DFT results

CsTc(O2)2NCl (P212121) | DFT-r2SCAN | mean Bader basin volume (Cs): 35.8 Å³ | mean Bader basin volume (Tc): 10.7 Å³ | mean Bader basin volume (O): 14.8 Å³ | mean Bader basin volume (N): 19.8 Å³ | mean Bader basin volume (Cl): 30.7 Å³
Ca3 Mg2 (#127) | DFT-r2SCAN | mean Bader basin volume (Ca): 21.1 Å³ | mean Bader basin volume (Mg): 55.7 Å³
C16H28N6O16U2 (#2) | r2SCAN+rVV10 | mean Bader basin volume (N): 10.9 Å³ | mean Bader basin volume (H): 5.6 Å³ | mean Bader basin volume (U): 14.4 Å³ | mean Bader basin volume (C): 7.6 Å³ | mean Bader basin volume (O): 15.3 Å³
B3 H18 Li1 Mg1 N2 (#176) | DFT-r2SCAN | mean Bader basin volume (Li): 3.9 Å³ | mean Bader basin volume (Mg): 5.2 Å³ | mean Bader basin volume (B): 3.6 Å³ | mean Bader basin volume (N): 17.6 Å³ | mean Bader basin volume (H): 8.3 Å³
K2NaVF6 (R-3m) | r2SCAN+U | mean Bader basin volume (K): 19.0 Å³ | mean Bader basin volume (Na): 7.3 Å³ | mean Bader basin volume (V): 7.6 Å³ | mean Bader basin volume (F): 15.0 Å³
C8H10N4NiO6 (P21/c) | r2SCAN+rVV10 | mean Bader basin volume (Ni): 9.0 Å³ | mean Bader basin volume (C): 8.9 Å³ | mean Bader basin volume (O): 15.6 Å³ | mean Bader basin volume (N): 11.4 Å³ | mean Bader basin volume (H): 3.3 Å³
O5 V1 Y2 (#19) | r2SCAN+U | mean Bader basin volume (Y): 12.4 Å³ | mean Bader basin volume (V): 7.3 Å³ | mean Bader basin volume (O): 13.9 Å³
Sc4Ru2CuSn (R-3m) | DFT-r2SCAN | mean Bader basin volume (Sc): 10.9 Å³ | mean Bader basin volume (Ru): 26.6 Å³ | mean Bader basin volume (Cu): 19.2 Å³ | mean Bader basin volume (Sn): 26.6 Å³
Cl18 Nb6 Sc1 (#148) | r2SCAN+rVV10 | mean Bader basin volume (Sc): 9.8 Å³ | mean Bader basin volume (Nb): 13.6 Å³ | mean Bader basin volume (Cl): 26.8 Å³
Cs1 La1 O4 Si1 (#11) | DFT-r2SCAN | mean Bader basin volume (Cs): 36.7 Å³ | mean Bader basin volume (La): 19.1 Å³ | mean Bader basin volume (Si): 2.8 Å³ | mean Bader basin volume (O): 17.4 Å³
PbNpF6 (Fm-3m) | r2SCAN+U | mean Bader basin volume (Pb): 22.8 Å³ | mean Bader basin volume (Np): 17.1 Å³ | mean Bader basin volume (F): 18.2 Å³
TbS2 (P4/nmm) | DFT-r2SCAN | mean Bader basin volume (Tb): 15.1 Å³ | mean Bader basin volume (S): 22.3 Å³
RbSrMgBr5 (C2/c) | r2SCAN+rVV10 | mean Bader basin volume (Rb): 30.5 Å³ | mean Bader basin volume (Sr): 19.5 Å³ | mean Bader basin volume (Mg): 6.5 Å³ | mean Bader basin volume (Br): 46.7 Å³
Br6 Nd4 S3 (#15) | r2SCAN+rVV10 | mean Bader basin volume (Nd): 19.1 Å³ | mean Bader basin volume (S): 27.7 Å³ | mean Bader basin volume (Br): 33.4 Å³
O7 P2 Pd1 (#14) | DFT-r2SCAN | mean Bader basin volume (Pd): 10.7 Å³ | mean Bader basin volume (P): 2.9 Å³ | mean Bader basin volume (O): 14.6 Å³
In1 Se2 Y3 (#71) | r2SCAN+rVV10 | mean Bader basin volume (Y): 16.8 Å³ | mean Bader basin volume (In): 39.1 Å³ | mean Bader basin volume (Se): 32.2 Å³
Sr2PtGaN (P21/m) | DFT-r2SCAN | mean Bader basin volume (Sr): 19.6 Å³ | mean Bader basin volume (Pt): 37.8 Å³ | mean Bader basin volume (Ga): 17.2 Å³ | mean Bader basin volume (N): 19.5 Å³
HfCrC (P-62m) | DFT-r2SCAN | mean Bader basin volume (Hf): 12.1 Å³ | mean Bader basin volume (Cr): 11.1 Å³ | mean Bader basin volume (C): 12.0 Å³
C16H20FNO2 (#1) | r2SCAN+rVV10 | mean Bader basin volume (C): 9.2 Å³ | mean Bader basin volume (H): 6.5 Å³ | mean Bader basin volume (O): 15.5 Å³ | mean Bader basin volume (N): 11.1 Å³ | mean Bader basin volume (F): 15.2 Å³
Bi1 Ca4 In1 (#123) | DFT-r2SCAN | mean Bader basin volume (Ca): 18.6 Å³ | mean Bader basin volume (In): 75.9 Å³ | mean Bader basin volume (Bi): 70.3 Å³
Na2 S6 Sn2 Zn1 (#43) | r2SCAN+rVV10 | mean Bader basin volume (Na): 10.6 Å³ | mean Bader basin volume (Zn): 13.2 Å³ | mean Bader basin volume (Sn): 17.7 Å³ | mean Bader basin volume (S): 33.9 Å³
AgCu4F8 (C2/m) | r2SCAN+U | mean Bader basin volume (Ag): 21.6 Å³ | mean Bader basin volume (Cu): 10.1 Å³ | mean Bader basin volume (F): 14.2 Å³
ordered Ta0.5Nb0.5O2 (#12) | DFT-r2SCAN | mean Bader basin volume (Ta): 10.0 Å³ | mean Bader basin volume (Nb): 11.9 Å³ | mean Bader basin volume (O): 14.4 Å³
Ce2VCdAs2O2 (P-4m2) | DFT-r2SCAN | mean Bader basin volume (Ce): 19.0 Å³ | mean Bader basin volume (V): 13.7 Å³ | mean Bader basin volume (Cd): 19.0 Å³ | mean Bader basin volume (As): 28.2 Å³ | mean Bader basin volume (O): 12.8 Å³